Simulation summary

SrMgCuGa [R3m, No. 160] by r²SCAN => mean density of states in a window of roughly ±0.2 eV centred on EF 0.558 states/eV per atom, intraband plasma frequency ωp (isotropic average) 4.725 eV, basal-plane Drude plasma energy ħω_p 5.350 eV, intraband plasma frequency ωp (E ∥ c) 3.120 eV, bulk resistivity × MFP, directional mean 14.88 10⁻¹⁶ Ω m², basal-plane ρλ 12.04 10⁻¹⁶ Ω m²
Co3NiV2Si6 [Fmm2, No. 42] by AM05 => volume per atom 12.8 Å³/atom
Ge4Sn [R3m] by r²SCAN => volume per atom 25.3 Å³/atom
Au4GeBi2S [I-42m], on the lattice of In4GeBi2S by r²SCAN (remark: without LO-TO splitting) => maximum zone-center phonon frequency (no LO-TO splitting) 142 cm-1
Sr2InNbO6 [Fm-3m, No. 225] by vdW-DF2 => heat of formation -2.93 eV/atom
SrIrNiZn [R3m, No. 160] by r²SCAN => length of lattice vector a 4.230 Å, lattice parameter c 15.67 Å, mass per unit volume 8.284 g/cm^3, nearest-neighbor distance averaged over all atoms 2.591 Å
SnPbGe2Si8 [P1, No. 1], +2.4% biaxial strain in the (010) plane, other dimensions held by MN15 => calculated band-gap energy 1.72 eV
HfZrCB [P4/mmm, No. 123] by LDA => bulk modulus B 217 GPa
Ga3AlAs3P [R3m, No. 160] by r²SCAN => lowest q = 0 optical phonon frequency ν_opt (minus sign if imaginary) 56.39 cm-1, average lattice thermal conductivity at room temperature 33.14 W/m·K, κ_lat ⊥ c at room temperature 37.97 W/m·K, orientation-averaged phonon thermal conductivity at room temperature for isotopically pure material 33.87 W/m·K
WMn2Ga [Fm-3m, No. 225] by HSE06 (remark: without LO-TO splitting) => maximum zone-center phonon frequency (no LO-TO splitting) 219 cm-1
NiTi martensite by PBEsol (remark: without LO-TO splitting) => maximum zone-center phonon frequency (no LO-TO splitting) 253 cm-1
LaAuZn2Ge [Imm2, No. 44] by rSCAN => mean density of states in a window of roughly ±0.2 eV centred on EF 0.331 states/eV per atom
RbIrSe2 [P-3m1, No. 164] by rSCAN => heat of formation -0.72 eV/atom
RbK3Br4F4 [Amm2] by HSE06 => calculated band-gap energy 3.41 eV
O1-nickel dioxide [P-3m1, No. 164] by r2SCAN+D3(BJ) => volume per atom 9.8 Å³/atom
InAl3As2Sb2 [R3m, No. 160] by PET-OMAD-S (machine-learned potential) => elastic tensor component C44 24.86 GPa, νH 0.276, hardness (Vickers, empirical estimate) 4.273 GPa, longitudinal sound speed in the polycrystalline material 4.521 km s⁻¹, polycrystalline transverse sound velocity 2.514 km s⁻¹, Debye temperature derived from elastic moduli 276.8 K
La2AuO2 [I4/mmm, No. 139] by optB88-vdW => volume per atom 21.2 Å³/atom
Cs2HfF6 (cesium hexafluorohafnate) [P-3m1, No. 164], on the lattice of Fr2HfF6 by HSE06+BSE => binding energy E_bind of the lowest momentum-direct exciton 2.949 eV, optical gap (lowest bright exciton) 6.815 eV, BSE refractive index at 589 nm 1.576
Ru4Zn2GaGe [P4/mmm, No. 123] by LDA (VWN) => mean density of states in a window of roughly ±0.2 eV centred on EF 1.081 states/eV per atom
Ge5S2Se3 [I4/mmm, No. 139] by HSE06 => volume per atom 21.6 Å³/atom
HfTiCu4In2 [P4/mmm, No. 123] by HSE06 => mean density of states in a window of roughly ±0.2 eV centred on EF 0.355 states/eV per atom, modulus of rigidity (Hill average) 62.02 GPa, aggregate Young's modulus Y (VRH) 159.8 GPa, elastic tensor component C11 226.9 GPa, elastic tensor component C12 51.71 GPa, elastic tensor component C13 102.8 GPa
antiperovskite Gd3AlC by HSE06 => lowest q = 0 optical phonon frequency ν_opt (minus sign if imaginary) 71.15 cm-1
face-centered tetragonal indium by r²SCAN (remark: doubtful: the k-mesh, or the interpolation on it, may be too coarse) => length of lattice vector a 3.209 Å, lattice parameter c 5.102 Å, nearest-neighbor distance averaged over all atoms 3.209 Å; vs expt.: a = 3.253, c = 4.946 Å (tetragonal)
LaZnGe2Si [I4mm, No. 107] by LDA => mean density of states in a window of roughly ±0.2 eV centred on EF 0.346 states/eV per atom